Calculated properties

Task: estimate the transition-state theory on HSE06-D3(BJ)//r²SCAN+rVV10 result for the etch step (*O)SiF3 + HF(g) + HF(g) → *OH + HF(g) + SiF4(g) (HF breaking the last Si-O back bond, with a second HF as the proton's relay; once the site has reacted with 2 HF) on a-SiO2 (1.4 free OH nm⁻²) (Si site with initial Si-F bond lengths of 1.56, 1.57 and 1.58 Å and Si-O of 1.59 Å, cleavage of the 1.59 Å bond, 1.45 nm² surface cell) (remark: r2SCAN+rVV10 missed its lab check on barriers; a higher saddle may lie on the way; one patch of a glass that a learned potential made; one site of one small amorphous model; the products lie above the transition state; the surface is metastable, as it has a lower form).
Answer: log₁₀[k(25 °C)/s⁻¹] for reaction from the adsorbed complex -6.2, log₁₀[k(250 °C)/s⁻¹] for reaction from the adsorbed complex 1.4 and log₁₀[k(600 °C)/s⁻¹] for reaction from the adsorbed complex 5.4